Simulation summary

[r²SCAN+rVV10] β-Si3N4(0001) with a mixed termination of 6.0 NH2 nm⁻² and 6.0 NH nm⁻², etch step (*N)2(*NH)Si(CF3) + HF(g) → (*N)2(*NH)SiF + CHF3(g) (HF replacing CF3), supercell cross-section 1.50 nm²: Si-F distance at the transition state (a bond that the reaction forms) = 3.29 Å, C-H distance at the transition state (a bond that the reaction forms) = 1.48 Å, fluorine–hydrogen separation in the transition state for the bond that breaks = 1.08 Å, silicon–carbon separation in the transition state for the bond that breaks = 3.08 Å, lower-bound value of the transition structure's imaginary frequency = 227 cm-1